We ran r2SCAN on Cs3K(SeO3)2 (#164) and found that its mean Cs Bader volume is 36.7 Å³, its mean K Bader volume is 19.1 Å³, its mean Se Bader volume is 21.7 Å³ and its mean O Bader volume is 17.8 Å³.
When Ga(IO3)3 (#173) is calculated with r2SCAN, the mean Ga Bader volume is 6.9 Å³, the mean I Bader volume is 16.4 Å³ and the mean O Bader volume is 15.0 Å³.
When ScTaP (Pnma) is calculated with r2SCAN, the mean Sc Bader volume is 11.0 Å³, the mean Ta Bader volume is 18.5 Å³ and the mean P Bader volume is 21.2 Å³.
When Sr3Mo2N6 (#44) is calculated with r2SCAN, the mean Sr Bader volume is 17.4 Å³, the mean Mo Bader volume is 12.0 Å³ and the mean N Bader volume is 16.6 Å³.